DFT results

r²SCAN run on Cu1 Ni3 in C2/m, No. 12, neutral Cu-on-Ni antisite defect (next to 3 Cu and 9 Ni), 36-site supercell, μ_Cu at the Cu-rich limit finished: defect formation enthalpy ΔH_f = 0.2 eV
PET-OMat-S (machine-learned potential) run on Se1 Te7 V3 W1 in R3m, No. 160, neutral vacancy on the vanadium sublattice (site 2 of 3), 36-atom supercell, referenced to the pure elements (remark: doubtful: it includes the strain energy of another functional's geometry) finished: defect formation enthalpy ΔH_f = 2.0 eV
r2SCAN+SOC run on N4 Nb3 V1 in P3m1, No. 156, neutral vacancy on the N sublattice (site 3 of 4), 32-atom supercell, referenced to the pure elements finished: defect formation enthalpy ΔH_f = 2.6 eV
GGA-PBEsol run on La1 Rh1 Sr2 in Cm, No. 8, neutral La interstitial, 36-atom supercell, referenced to the pure elements finished: defect formation enthalpy ΔH_f = 1.0 eV
MACE-MPA-0+D3(BJ) (machine-learned potential) run on Ga6Al2AsSb7 in P3m1, neutral Ga-on-Al antisite (site 1 of 2), 48-atom cell, from the pure elements finished: defect formation enthalpy ΔH_f = -0.1 eV
OFR2 run on Hf1 S2 Sn1 Te2 in P-3m1, No. 164, neutral H interstitial, 24-atom supercell, referenced to the pure elements (remark: doubtful: it includes the strain energy of another functional's geometry) finished: defect formation enthalpy ΔH_f = 0.5 eV
HSE run on IrCo6Ni in P-6m2, neutral O interstitial, 24-atom cell, from the pure elements (remark: doubtful: it includes the strain energy of another functional's geometry) finished: defect formation enthalpy ΔH_f = -0.1 eV
r2SCAN+SOC run on As3 Sb2 Sc6 Te1 in C2/m, No. 12, neutral Sc-on-Sb antisite defect, 36-atom supercell, referenced to the pure elements (remark: doubtful: it includes the strain energy of another functional's geometry) finished: defect formation enthalpy ΔH_f = 4.3 eV
r²SCAN run on TaNbN in P-3m1, neutral Nb interstitial, 24-atom cell, from the pure elements finished: defect formation enthalpy ΔH_f = 9.1 eV
MACE-MPA-0 (machine-learned potential) run on C1 N6 Ti7 in C2/m, No. 12, neutral vacancy on the Ti sublattice (site 3 of 4), 42-atom supercell, referenced to the pure elements finished: defect formation enthalpy ΔH_f = 3.6 eV
OFR2 run on Ba2Ag3Al4Sn in P-4m2, neutral Ba vacancy, 30-atom cell, from the pure elements (remark: doubtful: it includes the strain energy of another functional's geometry) finished: defect formation enthalpy ΔH_f = 3.3 eV
SOGGA run on YPtSi in Pnma, neutral Y interstitial, 24-atom cell, from the pure elements finished: defect formation enthalpy ΔH_f = 5.0 eV
SevenNet-0 (machine-learned potential) run on Bi1 Mn1 Pd5 in P4/mmm, No. 123, neutral Mn-on-Pd antisite defect (10-fold site), 28-atom supercell, referenced to the pure elements finished: defect formation enthalpy ΔH_f = 0.5 eV
r2SCAN+rVV10 run on Pt1 Se8 Sn2 Ti1 in P3m1, No. 156, neutral vacancy on the Se sublattice (site 7 of 8), 36-atom supercell, referenced to the pure elements finished: defect formation enthalpy ΔH_f = 1.5 eV
GGA-PBEsol run on InGa5N5Sb in P3m1, neutral F interstitial, 36-atom cell, from the pure elements finished: defect formation enthalpy ΔH_f = -3.6 eV
HSE run on PMCA Cu2ZnSnS4, neutral vacancy on the Cu sublattice, 32-atom supercell, referenced to the pure elements (remark: doubtful: it includes the strain energy of another functional's geometry) finished: defect formation enthalpy ΔH_f = 1.6 eV